Calculated properties

Compound  Space group  Case  Method  Number of singly occupied orbitals in the -2 charge state  Number of singly occupied orbitals in the -4 charge state
NaTa3O8  Ibam  Na on Ta's site, site 8j at 0.24 0.26 0  r2SCAN with HSE06 band edges  0.00  0.00